Simulation summary

Formula, Case, Functional, Remark, As···Se separation of the attacked centre and the leaving atom [angstrom], As(attacked)–O(molecule) distance [angstrom], Distance of the transferred hydrogen atom from the molecule's oxygen atom [angstrom], Leaving Se–transferred H separation [angstrom]
As2Se3 glass, "reaction As-Se + H2O → As-OH + H-Se of one molecule with one As-Se bond, at one 2.4 Å bond picked for a low transition state and for a low product, with the attacked As bonded to 3 Se, and the leaving Se to 2 As at an angle of 86° to the bond, with the molecule beside it, before it reacts", r2SCAN+rVV10, a learned potential made the glass, 2.57, 2.02, 1.00, 2.66